Simulation summary

Ca2MgIr3 in P63/mmc by r2SCAN -> formation energy -0.5 eV per atom
SrCuScS3 in Cmcm by HSEsol -> magnetization M 0.0 μ_B/atom
Ca4 Ga1 Na1 O6 in C2/m by r2SCAN -> magnetization M 0.0 μ_B/atom
CaCu5-type LaCo5, j: 1.1, double counting: fixed, kelvin: 600 by PBEsol+DMFT at 600 K with J = 1.1 eV and a fixed double counting, paramagnetic -> gap in the paramagnetic DMFT spectral function 0.0 eV, m*/m_band (DMFT) 3.1, DMFT Sommerfeld coefficient per mole of formula units 140.2 mJ/(mol K²), largest long-lived local moment of the paramagnet along a single axis from dynamical mean-field theory 1.1 μ_B, largest unscreened (instantaneous) local moment along one axis within DMFT 1.73 μ_B